DFT results

r2SCAN predicts that a Zn atom (with a share of the trapped electrons; neighbours O at 1.93 and 1.97 Å; nearest metal Ga at 2.34 Å; 1.66 Å from the defect) at an O vacancy (charge 0; the missing O was bonded to 2 Ga and 3 Zn; nearest metals Zn at 1.7 Å, Ga at 1.7 Å, Ga at 2.3 Å, Zn at 2.4 Å and Zn at 2.5 Å) in low-density amorphous structure of InGaZnO4 at 5.53 grams per cubic centimetre (remark: such values missed their lab check; a learned potential made the glass) has a ⁶⁷Zn quadrupole coupling C_Q (eQV_zz/h) of 47.6 MHz and an asymmetry ηQ of the quadrupole coupling tensor of 0.65.